When MgScZnIn (F-43m) is calculated with DFT (LDA), the electronic density of states near the Fermi level (within about 0.2 eV) is 0.368 states/eV per atom and the ⟨v_F⟩ is 5.206 10⁵ m/s.
We ran DFT-PBEsol on a (11-20)-oriented slab of PdBaAs (~9 Å thick, outermost Pd replaced by Pt) and found that its electronic density of states near the Fermi level (within about 0.2 eV) is 0.826 states/eV per atom.
When the (110) facet of Ru3Ti2Y (P4/mmm) (t_film = 4.4 Å) is calculated with BLYP (remark: doubtful), the electronic density of states near the Fermi level (within about 0.2 eV) is 0.967 states/eV per atom.
When ZnIr3Fe2 (P4/mmm) is calculated with DFT-PBEsol, the electronic density of states near the Fermi level (within about 0.2 eV) is 0.908 states/eV per atom, the spin polarization near the Fermi level is 2.64 %, the G_H is 131.8 GPa, the Young's modulus (Voigt–Reuss–Hill average) is 338.5 GPa, the c11 is 484.1 GPa and the c12 is 113.9 GPa.
When a (100)-oriented slab of Al2Mo2Ti (~10 Å thick, indexed on the ordered crystal's axes) is calculated with DFT-r2SCAN, the electronic density of states near the Fermi level (within about 0.2 eV) is 0.636 states/eV per atom.
We ran AM05 on the (110) surface of Y2Sc3 (I4/mmm) (7.1 Å film) and found that its electronic density of states near the Fermi level (within about 0.2 eV) is 2.398 states/eV per atom.
We ran rev-vdW-DF2 on the (100) facet of PdBaP (I41md) (t_film = 8.7 Å) and found that its electronic density of states near the Fermi level (within about 0.2 eV) is 0.714 states/eV per atom.
When the (010) facet of Sc6GeS5 (C2/m) (t_film = 5.5 Å) is calculated with DFT-r2SCAN, the electronic density of states near the Fermi level (within about 0.2 eV) is 0.383 states/eV per atom.
We ran BEEF-vdW on a (110)-oriented slab of ZnNaK2F6 (~9 Å thick, outermost F replaced by Br) and found that its electronic density of states near the Fermi level (within about 0.2 eV) is 0.061 states/eV per atom.
We ran DFT-HSE06 on the (11-20) surface of LaNiCuGa (R3m) (6.3 Å film) and found that its electronic density of states near the Fermi level (within about 0.2 eV) is 0.604 states/eV per atom.
When a (110)-oriented slab of CuAuPd4 (≈12-Å-thick layer) is calculated with AM05, the electronic density of states near the Fermi level (within about 0.2 eV) is 1.325 states/eV per atom.
When the (100) surface of Sc2Ni2In (P4/mbm) (10.6 Å film) is calculated with DFT (LDA) (remark: doubtful), the electronic density of states near the Fermi level (within about 0.2 eV) is 0.659 states/eV per atom.
When the (001) surface of Pd8AuZn2 (C2/m) (5.9 Å film) is calculated with DFT-PBEsol, the electronic density of states near the Fermi level (within about 0.2 eV) is 0.807 states/eV per atom.
When a sheet of Co2NiTe6 (P-31m) (2 layers) is calculated with DFT-HSE06, the electronic density of states near the Fermi level (within about 0.2 eV) is 0.260 states/eV per atom.
When a (001)-oriented slab of AuPtTi (approximately 8 Å thick, indexed in the ordered unit cell, with Zn on the outermost Au sites) is calculated with DFT-r2SCAN, the electronic density of states near the Fermi level (within about 0.2 eV) is 0.581 states/eV per atom.
We ran DFT (LDA) on an isolated sheet of Sn2TaSe6 (C2/m) (1 layer thick) and found that its electronic density of states near the Fermi level (within about 0.2 eV) is 0.200 states/eV per atom.
When the (11-20) facet of Co2TiP2 (P-3m1) (t_film = 3.6 Å) is calculated with PBEsol+SOC, the electronic density of states near the Fermi level (within about 0.2 eV) is 1.232 states/eV per atom and the magnitude of the largest atomic orbital magnetic moment is 0.053 μB.
When the (100) facet of CuPd2La2 (Immm) (t_film = 9.1 Å) is calculated with DFT-r2SCAN, the electronic density of states near the Fermi level (within about 0.2 eV) is 0.836 states/eV per atom.
We ran DFT-HSE06 on the (010) facet of Mo3Nb2Ti (Cmm2) (t_film = 4.5 Å) and found that its electronic density of states near the Fermi level (within about 0.2 eV) is 0.770 states/eV per atom.
When a (110)-oriented slab of Al2CoIr (≈10-Å-thick layer) is calculated with vdW-DF2, the electronic density of states near the Fermi level (within about 0.2 eV) is 0.460 states/eV per atom and the largest local spin magnetic moment μ_spin is 0.000 μB.
We ran OFR2 on the (100) facet of Sn2ZnY (P4/nmm) (t_film = 6.5 Å) and found that its electronic density of states near the Fermi level (within about 0.2 eV) is 0.673 states/eV per atom.
When the (100) surface of YFe4As2 (P42/mnm) (3.6 Å film) is calculated with DFT-r2SCAN, the electronic density of states near the Fermi level (within about 0.2 eV) is 0.799 states/eV per atom, the spin polarization near the Fermi level is -38.24 % and the largest local spin magnetic moment μ_spin is 2.942 μB.
When the (001) facet of Ti4TaC5 (I4/m) (t_film = 6.5 Å) is calculated with DFT-r2SCAN, the electronic density of states near the Fermi level (within about 0.2 eV) is 0.182 states/eV per atom.
When Zn5SrBa4 (P4/mmm) is calculated with MS1, the electronic density of states near the Fermi level (within about 0.2 eV) is 0.805 states/eV per atom.
When the (11-20) facet of Zn2AgSc4Mg (R-3m) (t_film = 4.8 Å) is calculated with HSEsol, the electronic density of states near the Fermi level (within about 0.2 eV) is 0.852 states/eV per atom.
When the (100) facet of Y4SrSe5 (C2/m) (t_film = 11.8 Å) is calculated with BEEF-vdW, the electronic density of states near the Fermi level (within about 0.2 eV) is 0.471 states/eV per atom.
When the (110) surface of Ta2CN (Cmc21) (4.1 Å film) is calculated with r²SCAN+rVV10, the electronic density of states near the Fermi level (within about 0.2 eV) is 0.656 states/eV per atom.
We ran DFT-PBEsol on the (110) facet of In4Ti5 (I4/mmm) (t_film = 14.3 Å) and found that its electronic density of states near the Fermi level (within about 0.2 eV) is 1.120 states/eV per atom.
We ran HSEsol on the (100) facet of AuPt (Cmmm) (t_film = 6.9 Å) and found that its electronic density of states near the Fermi level (within about 0.2 eV) is 0.414 states/eV per atom.
When the (100) surface of Sr3Cu2Ga7 (C2/m) (4.6 Å film) is calculated with DFT-PBEsol (remark: doubtful), the electronic density of states near the Fermi level (within about 0.2 eV) is 0.583 states/eV per atom.
When the (100) surface of Ru2NiCuAl4 (I4mm) (10.0 Å film) is calculated with r²SCAN+rVV10, the electronic density of states near the Fermi level (within about 0.2 eV) is 0.509 states/eV per atom.
When ZnNiPdSr (R3m) is calculated with DFT-r2SCAN, the electronic density of states near the Fermi level (within about 0.2 eV) is 0.434 states/eV per atom and the ⟨v_F⟩ is 5.853 10⁵ m/s.